Relaxed structures from a DFT study of the aqueous oxidation of the Si-P bond of SiH2(OH)-PH2 (a cluster model of phosphorus-doped silicon) by peracetic acid; 3 further explicit waters, multistep oxidation

They can include metastable forms and fragments. Learned potentials proposed many of the starting structures.

An intermediate (2 C, 15 H, 7 O, 1 P and 1 Si atoms, singlet), relaxed in B3LYP-D4 in a continuum of water:
26
pbc="F F F"
O -0.427 -1.923 -2.192
Si -0.068 -0.727 -1.101
P 1.169 0.571 -2.613
O 1.699 1.857 -1.939
O -1.176 -1.849 0.282
C -1.489 -1.678 1.478
C -2.356 -2.671 2.186
O -1.129 -0.658 2.194
O 0.265 1.336 1.558
O -0.229 3.142 -0.462
O 2.815 1.446 0.533
H -0.969 -2.658 -1.866
H 1.061 -0.915 -0.171
H -1.057 0.338 -0.845
H 0.422 0.892 -3.773
H 2.234 -0.155 -3.2
H -0.542 0.099 1.781
H -1.961 -2.868 3.193
H -2.436 -3.599 1.609
H -3.359 -2.227 2.304
H -0.063 1.998 0.901
H 0.078 4.032 -0.232
H 3.332 0.627 0.487
H 0.483 2.761 -1.036
H 2.485 1.591 -0.391
H 1.219 1.24 1.315

An intermediate (2 C, 15 H, 7 O, 1 P and 1 Si atoms, singlet), relaxed in B3LYP-D4 in a continuum of water:
26
pbc="F F F"
O 2.096 0.791 0.319
Si 2.122 -0.32 -1.003
P 1.57 0.049 -3.206
O 0.279 -0.527 -0.783
O -0.045 -0.965 0.575
C -1.177 -1.669 0.669
C -1.882 -2.092 -0.576
O -1.554 -1.906 1.813
O -0.73 0.338 3.335
O 0.131 1.911 1.472
O -1.366 1.627 -0.598
H 0.96 1.449 1.057
H 2.349 -1.743 -0.621
H 3.58 0.032 -1.338
H 0.192 0.386 -3.176
H 2.037 1.39 -3.228
H -0.228 1.299 2.212
H -1.186 -2.608 -1.252
H -2.249 -1.2 -1.106
H -2.724 -2.741 -0.31
H -1.033 -0.499 2.916
H -0.801 0.866 -0.886
H -0.548 1.904 0.707
H 2.948 1.225 0.473
H -1.24 2.315 -1.27
H -1.502 0.687 3.808
